Computed values

gaseous Cu(nacnac)(OH2), name: aqua(N,N'-dimethyl-2,4-pentanediiminato)copper | ωB97M-V//ωB97X-D3(BJ) (remark: not checked against measurements; the ion is at best metastable; a dipole-bound anion wouldn't show in this basis) | electron affinity (adiabatic, anion in loosely held pieces) -0.10 eV
gaseous TiH4, name: titanium tetrahydride | CCSD(T)//ωB97X-D3(BJ) | electron affinity (adiabatic) 1.69 eV
gaseous W(PH3), name: (phosphine)tungsten | CCSD(T)//ωB97X-D3(BJ) (remark: not checked against measurements; a ground state's spin is unsure; the neutral has a lower form; this method's vertical and adiabatic electronic energies are in an impossible order, so at least one is poor) | electron affinity (adiabatic, anion rearranged) 2.14 eV
gaseous TaOCl, name: chlorooxotantalum | CCSD(T)//ωB97X-D3(BJ) (remark: not checked against measurements; a ground state's spin is unsure; lacks the spin-orbit correction; lacks much of the ion's spin-orbit lowering) | electron affinity (adiabatic) 1.81 eV
gaseous BMe2(Me-amd), name: (N,N'-dimethylacetamidinato)dimethylborane | ωB97M-V//ωB97X-D3(BJ) (remark: not checked against measurements; the ion is at best metastable; a dipole-bound anion wouldn't show in this basis) | electron affinity (adiabatic) -0.72 eV
gaseous Mn(C2Me2)(CO), name: (2-butyne)(carbonyl)manganese | ωB97M-V//ωB97X-D3(BJ) (remark: not checked against measurements; spin-contaminated) | electron affinity (adiabatic) 1.02 eV
gaseous NbF5(NCMe), name: (acetonitrile)pentafluoroniobium | B2GP-PLYP-D3(BJ)//ωB97X-D3(BJ) (remark: not checked against measurements; the ion may have a lower form) | electron affinity (adiabatic, anion in loosely held pieces) 1.46 eV
gaseous RuO4, name: ruthenium tetroxide | B2GP-PLYP-D3(BJ)//ωB97X-D3(BJ) (remark: not checked against measurements; this method's vertical and adiabatic electronic energies are in an impossible order, so at least one is poor) | electron affinity (adiabatic) 2.46 eV